DFT results

When GaInO3 (β-Ga2O3 type, C2/m) is measured, the band gap is 3.3 eV (approximate). r2SCAN predicts that GaInO₃ (space group R32) has a computed band gap of 2.30 eV.

In experiments on unstrained ZnO (wurtzite, P63mc), the band gap is 3.4 eV (300 K). PBE gives wurtzite ZnO (space group P63mc) (+1.2% uniaxial strain along [0001]) a computed band gap of 0.69 eV.